DFT results

With r2SCAN on HSE06 geometries, we obtain for the W_Hf defect in HZO (HfZrO₄) (space group Pc) (polar orthorhombic phase, Hf and Zr in alternate (001) planes, charge -2, spin 1, about C1 symmetry, nucleus: O with 1 Hf at 2.10 Å, 1 W at 2.10 Å and 2 Zr at 2.14 to 2.20 Å, 2.1 Å from the atom with the most spin) (remark: this charge is never the stable one) a quadrupole coupling eQVzz/h of ¹⁷O of -1.37 MHz and a net spin on the atom (in its Voronoi cell) of 0.052 electrons.
With r2SCAN on HSE06 geometries, we obtain for the (N_O–Ti_Mg) defect complex in periclase (magnesia) (charge 0, spin 1/2, about C4v symmetry, nucleus: O with 5 Mg at 2.09 to 2.14 Å and 1 Ti at 2.13 Å, 2.13 Å from the atom with the most spin, mean of 4 alike) a quadrupole coupling eQVzz/h of ¹⁷O of -0.60 MHz and a net spin on the atom (in its Voronoi cell) of 0.031 electrons.
With r2SCAN on HSE06 geometries, we obtain for N on O's site next to Sc on Zr's site in monoclinic ZrO2 (space group P21/c) (charge -1, spin 1/2, on the O site with 4 Zr at a mean 2.21 Å, about C1 symmetry, nucleus: O with 4 Zr at 2.14 to 2.32 Å, 2.63 Å from the atom with the most spin) (remark: this charge is never the stable one) a quadrupole coupling eQVzz/h of ¹⁷O of -0.74 MHz and a net spin on the atom (in its Voronoi cell) of 0.027 electrons.
With r2SCAN on HSE06 geometries, we obtain for the In_Hf defect in ferroelectric orthorhombic hafnium dioxide (charge 0, spin 1/2, about C1 symmetry, nucleus: O with 3 Hf at 2.05 to 2.15 Å, 4.92 Å from the atom with the most spin) (remark: a lower, rearranged state exists; the electron may be partly the host's own) a quadrupole coupling eQVzz/h of ¹⁷O of 0.95 MHz and a net spin on the atom (in its Voronoi cell) of 0.037 electrons.
With r2SCAN on HSE06 geometries, we obtain for the (F_O–Ga_Al) defect complex in θ-aluminium oxide (space group C2/m) (charge 0, spin 1/2, on the Al site with 4 O at a mean 1.77 Å and the O site with 3 Al at a mean 1.83 Å, about Cs symmetry, nucleus: O with 1 Ga at 1.89 Å and 3 Al at 1.89 to 1.92 Å, 1.89 Å from the atom with the most spin) (remark: this charge is never the stable one) a quadrupole coupling eQVzz/h of ¹⁷O of -0.94 MHz and a net spin on the atom (in its Voronoi cell) of 0.095 electrons.
Calculations on the Rh_Ga defect in beta-gallia (charge +2, spin 1, on the Ga site with 6 O at a mean 2.00 Å, about Cs symmetry, nucleus: O with 1 Rh at 1.91 Å and 2 Ga at 1.91 Å, 1.91 Å from the atom with the most spin) with PBEsol on HSE06 geometries (remark: the sign means little, as η is near 1) yield a quadrupole coupling eQVzz/h of ¹⁷O of 4.68 MHz.